Simulation summary

## Ca2Al2Te5 (P-3m1), +0.8% biaxial strain in the (0001) plane
rev-vdW-DF2 results
ΔE vs. the undeformed cell: 0.846 meV per atom
mean in-plane stress (negative in compression): 0.526 GPa

## PbSn4Te5 (R-3m)
PET-MAD-S 1.6 (machine-learned potential) results
elastic stiffness coefficient c44: 35.72 GPa
Poisson's ratio (Hill): 0.271
polycrystalline P-wave velocity: 3.142 km/s
polycrystalline transverse sound velocity: 1.761 km/s
Debye temperature from elastic constants: 181.7 K

## NbO2 (niobium(IV) oxide) (Pbca)
DFT (r2SCAN) results
reflectivity at 589 nm: 39.28 %
n(589 nm): 2.707
589 nm extinction coefficient: 2.022
n(193 nm): 1.790
193 nm extinction coefficient: 1.309

## Pb5GeSe3S3 (P4/mmm), on the lattice of Pb5SnSe3S3
DFT-PBEsol results
average nearest-neighbor distance ⟨dNN⟩: 2.911 angstrom
mean bond length between the Ge site and its 6 nearest neighbours: 2.914 angstrom

## MnCo2Al3 (I4/mmm)
PBEsol+DMFT results
long-time d-shell moment in the paramagnet (maximum over sites): 1.903 μB
instantaneous d-shell moment (maximum over sites): 2.515 μB
quasiparticle mass enhancement factor m*/mb: 2.977

## C6H3I3 (P212121), at 4.5 GPa
mTASK results
remark: doubtful
harmonic mean of the directional hole effective masses: 1.133 m₀

## ScPt5As (P4/mmm)
MACE-MPA-0 (machine-learned potential) results
arithmetic mean of the Voigt and Reuss shear moduli: 64.93 GPa
E_VRH: 175.0 GPa
elastic stiffness coefficient c11: 259.2 GPa
elastic stiffness coefficient c12: 167.7 GPa
elastic stiffness coefficient c13: 149.4 GPa
elastic stiffness coefficient c33: 274.2 GPa

## C6H4Br2O2S (Pc), (001) in-plane biaxial strain of -2%
r2SCAN+D3(BJ)-ATM results
mean atomic volume: 13.2 A^3/atom